First-principles data

1. interstitial O near the interface of amorphous Al2O3 on amorphous InGa3Zn2O8, 1.6 Å into the amorphous InGa3Zn2O8 from interface 2, bonded to 1 O at charge +2, bonded to 2 Ga + 1 Zn at charge -2: hybrid DFT (HSE06) (remark: one site in one model; a metastable level; the glass itself may hold the carrier; includes a wider rearrangement of the stack; this method missed its lab check) thermodynamic transition level ε(0/-1) relative to the valence band maximum of amorphous InGa3Zn2O8 2.31 eV, separation between the amorphous InGa3Zn2O8 conduction-band edge and the 0/-1 trap level, EC − Et 0.55 eV, thermodynamic transition level ε(0/-1) relative to the valence band maximum of amorphous Al2O3 1.93 eV, separation between the amorphous Al2O3 conduction-band edge and the 0/-1 trap level, EC − Et 3.51 eV
2. an O vacancy with added 2 H near the interface of amorphous HfO2 on amorphous InGa3Zn2O8, 5.8 Å into the amorphous HfO2 from interface 1: HISS (remark: one site in one model; one charge is only metastable; the passivant doesn't stay bonded at the defect; the same calculation in HSE06 missed its lab check) thermodynamic transition level ε(+4/+3) relative to the valence band maximum of amorphous InGa3Zn2O8 5.46 eV